Q: What does DFT-PBEsol give for Mo<sub>5</sub>Ni<sub>2</sub> (space group C2/m) (at 9 GPa)?
A: The density of states within about 0.2 eV of the Fermi level is 0.801 states/eV per atom.

Task: estimate the HISS result for L21 GdAg<sub>2</sub>In (+6.75% shear strain between [110] and [001]).
Answer: density of states within about 0.2 eV of the Fermi level 0.269 states/eV per atom, spin polarisation near the Fermi level -12.31 % and largest spin moment on one atom 7.108 μB

Task: estimate the v2-sregTM result for LaBiS (space group P4/nmm) (-2.4% biaxial strain in the (001) plane, other dimensions held) (remark: doubtful: the k-mesh, or the interpolation on it, may be too coarse).
Answer: density of states within about 0.2 eV of the Fermi level 0.101 states/eV per atom

Q: What does r²SCAN+rVV10 give for HfFeGa<sub>2</sub> (space group Cmcm)?
A: The density of states within about 0.2 eV of the Fermi level is 0.412 states/eV per atom, the spin polarisation near the Fermi level is -49.53 % and the largest spin moment on one atom is 2.107 μB.